Compound & Symmetry & expt. & Method & Result \\
\hline
orthorhombic CdP$_2$ & Pna2$_1$ & density 4.19 g/cm³ (α, single crystal, directly measured density) & r2SCAN & density 4.12 g/cm³; energy above competing phases -45 meV/atom; cohesive energy 2.82 eV/atom \\
tetragonal Li$_2$GdGaSe$_4$ & I$\bar{4}$2m & - & r²SCAN+rVV10 & density 5.35 g/cm³; energy above competing phases 97 meV/atom; cohesive energy 4.06 eV/atom \\
KFeBO4 & P21/c & - & r²SCAN+U & density 2.62 g/cm³; energy above competing phases 114 meV/atom \\
orthorhombic GdMoC$_2$ & Pnma & - & LDA & density 9.13 g/cm³; states at Fermi level 0.36 per eV per atom \\
tetragonal Nb$_3$Si & I$\bar{4}$2m & Nb3Si (Ti3P type, P42/n): density 7.52 g/cm³ (from lattice parameters) & r2SCAN & density 7.52 g/cm³; energy above competing phases 46 meV/atom; cohesive energy 6.44 eV/atom; states at Fermi level 0.49 per eV per atom \\
tetragonal Rb$_2$HgPtCl$_6$ & I4/mmm & - & r2SCAN & density 4.37 g/cm³; cohesive energy 2.87 eV/atom \\
tetragonal W$_3$MoAl$_4$ & P4mm & - & PBE & density 10.08 g/cm³; energy above competing phases 65 meV/atom; cohesive energy 5.78 eV/atom; states at Fermi level 0.45 per eV per atom \\
colquiriite-type LiSrAlF$_6$ & - & density 3.45 g/cm³ (trigonal, 300 K) & PBE & density 3.28 g/cm³; energy above competing phases -20 meV/atom; cohesive energy 5.09 eV/atom \\
cubic Sr$_2$CaTeO$_6$ & Fm$\bar{3}$m & - & r2SCAN & density 5.19 g/cm³; cohesive energy 5.07 eV/atom \\
monoclinic MnFeO(PO$_4$) & C2/c & - & r²SCAN+U & density 4.01 g/cm³; energy above competing phases 34 meV/atom \\
tetragonal Cs$_2$FeF$_6$ & I4/mmm & - & HSE06 & density 3.83 g/cm³ \\
monoclinic LiCu$_2$PS$_4$ & Pc & - & r2SCAN & density 3.43 g/cm³; energy above competing phases 13 meV/atom; cohesive energy 3.67 eV/atom \\
Ca3BN3 & Cmcm & - & r2SCAN & density 3.05 g/cm³; energy above competing phases 177 meV/atom; cohesive energy 4.92 eV/atom \\
orthorhombic LuFeCo & Cmcm & - & r2SCAN & density 10.48 g/cm³; energy above competing phases 13 meV/atom; cohesive energy 4.75 eV/atom; states at Fermi level 0.47 per eV per atom \\
YScS3 & Pnma & YScS3 (orthorhombic, Pna21): density 3.63 g/cm³ (single crystal, X-ray density) & r2SCAN & density 3.59 g/cm³; cohesive energy 5.70 eV/atom \\
Nb9Ru4Os3 & Pm-3m & - & PBE & density 11.56 g/cm³; energy above competing phases 16 meV/atom; cohesive energy 7.41 eV/atom; states at Fermi level 1.04 per eV per atom \\